Calculated properties

initially bare cubic TaN(100), then modified (N replaced by 3 F: 5.2 per nm²), recoil ejection of F from the surface, 0.77 nm² slab at 0 K, outermost F launched along the outward normal, 2 bonds to substrate Ta by r2SCAN molecular dynamics (remark: not checked against measurements) -> residual outward E<sub>k</sub> of escaped F (est., E<sub>recoil</sub> = 8.78 eV) 2.62 eV
GaN (0001) bearing three F atoms for each four Ga atoms of the top layer, recoil ejection of F from the surface, outward normal impulse on an outermost fluorine atom bound to 1 surface gallium atom, 1.05 nm² simulation cell at 0 K by r2SCAN molecular dynamics (remark: not checked against measurements) -> residual outward E<sub>k</sub> of escaped F (est., E<sub>recoil</sub> = 5.735 eV) 0.00 eV, residual outward E<sub>k</sub> of escaped F (est., E<sub>recoil</sub> = 6.05 eV) 0.31 eV, residual outward E<sub>k</sub> of escaped F (est., E<sub>recoil</sub> = 8.076 eV) 2.32 eV